Computed values

formula & case & theory & remark & result \\
\hline
As substituting for Si at the coincidence interface of B20 CoSi(001) with O-terminated α-quartz SiO2(0001) & most stable site, one solute atom per 1.54 nm², matched at 8:7 surface cells, rotated by 0°, SiO2 strained by 2.9% and 1.8% & r²SCAN & an idealized interface, with no sites tried inside the SiO2; the partner has distorted; the host has moments that may be an artifact; the interface was relaxed in a higher electronic state & shortest As-Co distance from the solute 2.33 Å; shortest As-Si distance from the solute 2.62 Å; shortest As-O distance from the solute 2.98 Å; Bader charge of the As solute -0.18 e; Voronoi volume of the As solute 17.5 Å³ \\
As substituting for Si at the coincidence interface of Si-terminated CoSi2(111) with two sheets of graphene & most stable site, one solute atom per 1.10 nm², matched at 3:7 surface cells, rotated by 10.9°, graphene strained by 0.1% and 0.1% & r²SCAN+rVV10 & an idealized interface, with no sites tried inside the graphene & shortest As-Co distance from the solute 2.32 Å; shortest As-Si distance from the solute 2.73 Å; Bader charge of the As solute -0.15 e; Voronoi volume of the As solute 20.1 Å³ \\